We ran DFT-r2SCAN on SrTiPt$_{2}$Ga in I$\bar{4}$m2 (biaxially strained by -1% in the (001) plane) and found that its lowest ω$_{opt}$(Γ) (< 0 if imaginary) is 94.86 cm⁻¹.
We ran DFT-r2SCAN on Ag$_{2}$InAlTe$_{2}$Se$_{2}$ in P1 and found that its lowest ω$_{opt}$(Γ) (< 0 if imaginary) is 28.55 cm⁻¹.